## Ba6PtAg in Amm2
DFT (LDA) results
remark: doubtful: it relaxed to a cell whose proportions differ from the given one's by over 8%
density of states within about 0.2 eV of the Fermi level: 0.869 states/eV per atom

## Ca2CdAl7 in P4mm
PET-OMAD-S (machine-learned potential) results
volume: 21.0 Å³ per atom

## HfAs2O6F2 in P-3m1
rVV10 results
remark: without LO-TO splitting
highest zone-center phonon frequency: 961 cm⁻¹

## InGaNAs in R3m, -3% biaxial strain in the (0001) plane
N12 results
calculated band gap: 0.00 eV

## ordered PbSnSeTe0.5S0.5 in Cm
DFT (LDA) results
remark: doubtful: it includes the strain energy of another functional's geometry
energy of mixing from PbSnSeTe and PbSnSeS in the C2/m structure: 11.64 meV/atom

## LiYPtSi in F-43m
DFT-PBEsol results
mean electron effective mass: 0.51 electron masses

## NaICl2 in C2/c, +2% biaxial strain parallel to (001)
WC results
volume: 31.0 Å³ per atom

## MoSSe in Pnma
DFT-HSE06 results
density of states within about 0.4 eV of the Fermi level: 0.206 states/eV per atom

## K2PbSnBi2 in P3m1
DFT-PBEsol results
lowest optical phonon at the zone centre (negative if imaginary): 25.22 cm⁻¹

## Y3AgZn3Si2 in P-62m
DFT-PBEsol results
bulk modulus: 94 GPa

## SrCaPtAl in R3m
DFT-PBEsol results
elastic constant C13: 16.73 GPa
elastic constant C33: 25.58 GPa
elastic constant C44: 6.87 GPa
Drude plasma energy (mean over directions): 4.019 eV
Drude plasma energy (in the basal plane): 4.236 eV
Drude plasma energy (along c): 3.544 eV

## Rb4ZnSb2 in R-3m
DFT-r2SCAN results
mean electron effective mass: 0.26 electron masses